When a surface Hf atom (bonded to 6 O; 1.6 Å below the adsorbate-free surface's top heavy atom) beside the adsorbed product of the step O-H* + (O)2Hf(NMe2)2* → (O)3Hf(NMe2)* + HNMe2 (earlier: Hf(NMe2)4 binds at O-H and loses NMe2 as HNMe2, then the grafted group loses NMe2 as HNMe2 to another O-H) on monoclinic HfO2(001) hydroxylated to 7.6 bridged OH groups/nm² (coverage 0.95 per nm²) is calculated with r2SCAN ΔSCF on r2SCAN+rVV10 geometries (remark: its lab check passed, but had no case like this; its calibration, in a metal, may not carry over; the product may have lower forms; less sure for a transition metal in a compound), the BE(Hf 4f7/2) relative to E_vac of the surface prior to adsorption (single-line experimental calibration) is 21.40 eV.